Task: estimate the rev-vdW-DF2 result for the conversion of adsorbed 1,3-cyclohexadiene into cyclo[CH2CHCHCHCHCH]* and H* on Rh(111) precovered with 6.0 Cl/nm² (1.01 nm² cell, chd: 1,3-cyclohexadiene) (remark: the layer rearranges into a higher form than its reference, and a lower one may exist).
Answer: transition-state C–H bond length for the bond being broken 1.45 Å, modulus of the imaginary harmonic frequency of the transition structure on a rigid slab 425 1/cm, net Bader charge on the adsorbate in the activated complex 0.07 e and ZPE difference between transition state and initial state -0.15 eV

Task: estimate the rev-vdW-DF2 result for Co(CH2CHCH2)(CO)3* dissociation to Co(CH2CHCH)(CO)3* and H* on the Co/Si-terminated CoSi(100) surface at a preadsorbed I coverage of 5.1 nm⁻² (1.56 nm² of surface per periodic cell).
Answer: transition-state C–H bond length for the bond being broken 1.47 Å, modulus of the imaginary harmonic frequency of the transition structure on a rigid slab 442 1/cm, net Bader charge on the adsorbate in the activated complex -0.52 e and ZPE difference between transition state and initial state -0.13 eV